Compound  System  Method  Remark  Result
[Ta(C3H6NO3)(OH)4] in aqueous solution  octahedral, singlet, ligand bound by 1 alcohol O and 1 carboxyl O, protonated at amine N; ligand, in any protonation state: L-serinate  B3LYP-D4/C-PCM with no outer waters  -  highest ν_harm 3827 cm⁻¹
Mo(110) with 14.3 × 10¹⁴ Cl atoms/cm² adsorbed onto its 0.5 ML (2×1) phase of threefold-hollow O  removal of one surface atom as MoCl2(g), lateral cell area of 1.12 nm²  rev-vdW-DF2//r²SCAN+rVV10  not checked against measurements; a rebuilt layer, which a real surface needn't reach; an upper bound  minimum removal energy over the sites sampled, any ligands coming from the surface 3.61 eV